When Al$_6$AgTi (P$\bar{6}$m2) is calculated with r²SCAN, the lightness in the CIE L*a*b* color space is 85, the CIE 1976 a* coordinate is -1, the CIELAB b* is 2 and the CIELAB chroma C* is 2.

When AgZr6N4 (Cmcm, no. 63) is calculated with HSE06, the theoretical E$_g$ is 0.00 eV.

We ran r²SCAN on Mg5CuAu6 (Immm) (remark: metallic, and in good metals electrons carry most of the heat) and found that its ratio of bulk modulus to shear modulus is 3.26, its longitudinal acoustic velocity is 3.53 km s⁻¹, its shear sound velocity is 1.65 km s⁻¹, its mean sound speed is 1.86 km s⁻¹, its Debye temperature is 215 K and its minimum lattice thermal conductivity is 0.58 W/m·K.

We ran r²SCAN on Ce3NiPt2InSn2 (Amm2) and found that its formation energy is -0.96 eV/atom.

We ran r²SCAN on CoAuGe2 (R-3m) and found that its partial DOS of Co 3d states at E$_F$ per eV and Co atom is 0.82, its partial DOS of Au 5d states at E$_F$ per eV and Au atom is 0.13, its partial DOS of Ge 4s states at E$_F$ per eV and Ge atom is 0.026 and its partial DOS of Ge 4p states at E$_F$ per eV and Ge atom is 0.20.

We ran r²SCAN on Ga$_3$Pd$_2$Sr (P6/mmm) and found that its interband part of Im ε(ω) at a photon energy of 3 eV is 8.9 and its interband part of Im ε(ω) at a photon energy of 5 eV is 6.5.

We ran r²SCAN+U on InMnTeO$_6$ (Pc) and found that its bulk modulus B$_0$ is 176 GPa.

When Eu(BH4)2 (Pbcn) is calculated with r²SCAN+U, the average on-site plus induced spin moment μ$_s$ per Eu is 7 Bohr magnetons.

When CuFe3(PO4)4 (Pm) is calculated with r²SCAN+U, the number of 2p electrons per oxygen atom in filled states is 5.0 and the centroid of the occupied O 2p PDOS (E$_{VBM}$ = 0) is -2.94 eV.

We ran r²SCAN on AuRh$_2$Mg$_3$ (Cmmm) and found that its 11 component of the elastic stiffness tensor in Voigt notation is 209 GPa, its 12 component of the elastic stiffness tensor in Voigt notation is 66.5 GPa, its 13 component of the elastic stiffness tensor in Voigt notation is 85.9 GPa, its 22 component of the elastic stiffness tensor in Voigt notation is 206 GPa, its 23 component of the elastic stiffness tensor in Voigt notation is 88.3 GPa and its 33 component of the elastic stiffness tensor in Voigt notation is 171 GPa.

When Pt$_5$Ni$_5$La$_2$ (Pmmm) is calculated with r²SCAN, the density of states at the Fermi level is 0.66 per eV per atom.

When HfZrFeIr (F-43m) is calculated with r²SCAN, the real part of the dielectric function at 633 nm is 2.5 and the ε$_2$ at 633 nm is 18.

When Y$_8$GeSb$_5$ (I$\bar{4}$) is calculated with r²SCAN+rVV10, the shortest Y–Ge bond length is 2.91 Å and the shortest Y–Sb bond length is 3.04 Å.

When Zr$_3$PSe$_3$ (P2$_1$/m) is calculated with r²SCAN, the plasma energy ħω_p is 2.99 eV, the rms band velocity at the Fermi level is 4.61 ×10⁵ m/s, the resistivity–mean free path product (ρλ) is 27.4 ×10⁻¹⁶ Ω m², the plasma frequency along the direction where it is lowest is 1.20 eV, the max. plasma freq. is 4.02 eV and the best-axis ρλ is 17.3 ×10⁻¹⁶ Ω m².

We ran r²SCAN on Rb2Ge2O3 (I213) and found that its shortest Ge–O bond length is 1.87 Å and its shortest Rb–O bond length is 2.99 Å.

We ran r²SCAN on Fe$_2$Ca$_2$CP$_2$ (C2/m) and found that its 44 component of the elastic stiffness tensor in Voigt notation is 52.8 GPa, its 55 component of the elastic stiffness tensor in Voigt notation is 49.4 GPa, its 66 component of the elastic stiffness tensor in Voigt notation is 50.0 GPa, its 15 component of the elastic stiffness tensor in Voigt notation is -4.9 GPa, its 25 component of the elastic stiffness tensor in Voigt notation is 16.4 GPa and its 35 component of the elastic stiffness tensor in Voigt notation is -20.4 GPa.